Calculated properties

* BiZrO4 (P-1), (1-20) surface: r²SCAN+rVV10 surface energy per unit area 1.1 J m⁻²
* Co$_{19}$Si$_{8}$B$_{4}$(111) (No. 5): DFT-r2SCAN surface energy per unit area 2.4 J m⁻²
* Ag$_{2}$SiTe$_{2}$Se(110) (No. 44): r²SCAN+rVV10 surface energy per unit area 0.3 J m⁻²
* Ag24TaSb7S32 (Cm), (010) surface: DFT-r2SCAN (remark: perhaps lowered by a distortion) surface energy per unit area 0.4 J m⁻²